crystal	case	functional	remark	thermodynamic charge transition level ε(+1/0) referenced to the Si0.75Ge0.25 valence band maximum [eV]	thermodynamic charge transition level ε(0/-1) referenced to the Si0.75Ge0.25 valence band maximum [eV]
H interstitial at the SiO2/Si0.75Ge0.25(110) interface (Si0.75Ge0.25 strained to Si)	d = 2.2 Å from interface 1 into Si0.75Ge0.25, q = +1: 2 Si neighbours, q = -1: 1 Si neighbours	DFT-r2SCAN	one site in one model; the same calculation in HSE06 missed its lab check	0.08	0.54